Simulation summary

CoNiCu in P4mm, neutral Co on the Ni site (next to 4 Cu and 8 Ni), supercell size: 54 atoms, reference: pure elements; PET-OMat-S (machine-learned potential); ΔEf: 0.23 eV
CsScS2 in R3m, neutral vacancy on the S sublattice (site 1 of 2), 28-atom supercell; LDA (remark: doubtful: the moment doesn't fit the electron count, so bands are partly filled on this k-mesh); calculated largest spacing between adjacent energy levels near the Fermi level: 1.742 eV; calculated energy gap between occupied and unoccupied states: 0.000 eV
SrCa2Au in P4mm; PET-MAD-S 1.6 (machine-learned potential); second-order elastic constant C44: 15.66 GPa; Poisson's ratio (Voigt–Reuss–Hill average): 0.257; longitudinal sound speed in the polycrystalline material: 3.292 km s⁻¹; transverse wave speed cT in a polycrystalline solid: 1.883 km s⁻¹; θD from the mean sound velocity: 190.6 K
Ruddlesden-Popper Ba2ZrO4 in I4/mmm, Ca atom occupying a Ba lattice site, 1 of 10 replaced; optB88-vdW (remark: doubtful: it includes the strain energy of another functional's geometry); energy of substitution: 0.65 eV
ordered Cd0.375Hg0.125Zn0.5Te in R3m, vanadium atom occupying a Zn lattice site (site 2 of 4), 1 of 12 replaced; LDA (remark: doubtful: the moment doesn't fit the electron count, so bands are partly filled on this k-mesh); net spin magnetic moment per cell: 2.875 Bohr magnetons; highest spin magnetic moment among all atomic sites: 3.045 Bohr magnetons
SrLu2F8 in C2/m; r²SCAN; calculated band-gap energy: 7.44 eV
ScCoNiGa in F-43m, neutral Co on the Sc site, supercell size: 32 atoms, reference: pure elements; HSE06 (remark: doubtful: it includes the strain energy of another functional's geometry); ΔEf: 0.80 eV
ScHf2ZrN4 in P2/m, O atom occupying a N lattice site (next to 3 Hf, 1 Sc and 2 Zr), 1 of 16 replaced; HSE06; near-Fermi-level density of states (DOS, window half-width ≈ 0.4 eV): 0.234 states/eV per atom
W6Mo3Cr3C7N5 in P1; PET-OMat-S (machine-learned potential); isotropic shear modulus μ (Hill approximation): 230.6 GPa; Hill-averaged Young's modulus: 567.8 GPa; highest Γ-point phonon frequency of the simulation cell: 704.9 cm-1; ΔH_mix relative to W2MoCrN4 (P-62m) and W2MoCrC4 (P-62m): -34.88 meV atom⁻¹; Poisson's ratio (Voigt–Reuss–Hill average): 0.231; longitudinal sound speed in the polycrystalline material: 7.445 km s⁻¹
sodium monouranate (Na2UO4) in Pbam, (100) face, slab thickness = 14.2 Å; r2SCAN+D3(BJ)+SOC; ionization potential: 5.65 eV
La2ZnIn (110) surface in P4/mmm, slab thickness = 13.3 Å; HSE06; E_vac − EF: 3.17 eV
Ti3W2Rh in P4/mmm; r²SCAN; volume: 15.5 Å³ per atom
SrNiCuZn in R3m, Pt atom occupying a Ni lattice site, 1 of 8 replaced; optB88-vdW; near-Fermi-level density of states (DOS, window half-width ≈ 0.4 eV): 0.478 states/eV per atom
Au5Ag (10-10) surface in P-62m, slab thickness = 12.9 Å; r2SCAN+SOC (remark: doubtful: it includes the strain energy of another functional's geometry); surface energy per unit area: 1.11 J/m2
KAlTe2 in C2/c; HSE06; isotropic shear modulus μ (Hill approximation): 6.51 GPa; Hill-averaged Young's modulus: 16.51 GPa; Poisson's ratio (Voigt–Reuss–Hill average): 0.269; longitudinal sound speed in the polycrystalline material: 2.416 km s⁻¹; transverse wave speed cT in a polycrystalline solid: 1.359 km s⁻¹; θD from the mean sound velocity: 134.1 K
TaNb2VN4 (11-20) surface in P-6m2, slab thickness = 5.8 Å; EV93; E_vac − EF: 3.65 eV
PtNi5GeSi5 in Pm, neutral Ni vacancy (site 4 of 5), 24-atom cell, from the pure elements; HSE06 (remark: doubtful: it includes the strain energy of another functional's geometry); ΔEf: 1.76 eV
Ir2Pt in P-3m1, Ag atom occupying a Pt lattice site, 1 of 9 replaced; vdW-DF2 (remark: doubtful: it includes the strain energy of another functional's geometry); energy of substitution: 0.54 eV
Pd6Cu5Ge in Cmmm, (010) surface, 12.6 Å film; r²SCAN; near-Fermi-level density of states (DOS, window half-width ≈ 0.2 eV): 0.299 states/eV per atom
FeRh3Al2 (101) surface in P4/mmm, slab thickness = 5.6 Å; PBEsol; near-Fermi-level density of states (DOS, window half-width ≈ 0.2 eV): 0.604 states/eV per atom; degree of spin polarisation around EF: -25.62 %; highest spin magnetic moment among all atomic sites: 3.209 Bohr magnetons
ordered Ba0.5Sr0.5F (11-20) surface in R-3m, slab thickness = 11.0 Å; HISS+SOC (remark: doubtful: it includes the strain energy of another functional's geometry); surface energy per unit area: 0.36 J/m2
strontium zirconate (SrZrO3) in C2/c, (001) face, slab thickness = 11.1 Å; PBEsol; ionization potential: 5.25 eV
copper selenophosphate (Cu3PSe4) in P-43m, Sb atom occupying a Se lattice site, 1 of 16 replaced; OFR2; near-Fermi-level density of states (DOS, window half-width ≈ 0.4 eV): 0.394 states/eV per atom
ordered GaTe0.5S0.5 in P-3m1, 2D slab, 1L; LDA (remark: doubtful); ionization potential: 5.03 eV
In4Ga3As3Sb4 in P1; CAM-B3LYP; calculated largest spacing between adjacent energy levels near the Fermi level: 2.507 eV; calculated energy gap between occupied and unoccupied states: 2.507 eV
Ca2Pt4Zn3Ga in P-4m2, neutral vacancy on the Ca sublattice, 30-atom supercell; r2SCAN+SOC; near-Fermi-level density of states (DOS, window half-width ≈ 0.4 eV): 0.302 states/eV per atom
LaY2Fe9 in R-3m; PBEsol (remark: doubtful: the average over energy may be far from the value at the Fermi level itself, and can even change the other way); near-Fermi-level density of states (DOS, window half-width ≈ 0.4 eV): 1.089 states/eV per atom
GaAl2P2As in Cm, neutral Ga self-interstitial, supercell size: 36 atoms, reference: pure elements; vdW-DF3-opt2 (remark: doubtful: it includes the strain energy of another functional's geometry); ΔEf: 3.30 eV
Fe5Ge3 in P63/mcm, Ni atom occupying a Fe lattice site (8-fold site), 1 of 20 replaced; optB86b-vdW (remark: doubtful: it includes the strain energy of another functional's geometry); energy of substitution: -0.07 eV
Ba2CaS3 (100) surface in Immm, slab thickness = 8.6 Å; PET-MAD-S 1.6+D3(BJ) (machine-learned potential); surface energy per unit area: 0.89 J/m2
ordered Sn0.2Ge0.8S0.4Te0.6 in Cm, Se atom occupying a S lattice site (3-fold site), 1 of 6 replaced; r²SCAN (remark: doubtful: the cells may differ in a second way, such as a distortion that only some of them made, so their differences needn't come from the stated change); energy of substitution: -0.15 eV
Tl2MoO4 in C2, Cd substituting for Tl (6-fold site), 1 in 8; r²SCAN; average bond length at the dopant site (6 nearest neighbors): 2.644 Å; lattice volume change on a per-atom basis: 1.028 %